Simulation summary

## amorphous InGaZnO4 quenched at 3 K/ps, O atom (neighbours Zn at 1.87 Å (which has 3 O), Ga at 1.94 Å (5 O), In at 2.16 Å (6 O), In at 2.56 Å (5 O); 2.57 Å from the defect) at an O vacancy (charge +1; the missing O was bonded to 2 In and 1 Zn; nearest metals Zn at 1.9 Å, In at 2.0 Å, In at 2.0 Å, Ga at 3.3 Å and Zn at 3.6 Å)
HSE06 on r2SCAN geometries results
remark: not checked against measurements; a learned potential made the glass; this form is never the stable one in HSE06
isotropic ¹⁷O hyperfine coupling: -49.6 MHz
principal ¹⁷O hyperfine value (smallest in size): -40.5 MHz
principal ¹⁷O hyperfine value (middle in size): -40.9 MHz
principal ¹⁷O hyperfine value (largest in size): -67.4 MHz